Calculated properties

[r2SCAN+D3(BJ)] paraguanajuatite (Bi2Se3): electron effective mass m* = 0.13 m_e; vs lab value: electron mass = 0.155 m_e
[r2SCAN+rVV10] MoNbS4 in C2/m, sheet, 1 layer: E_vac − EF = 6.19 eV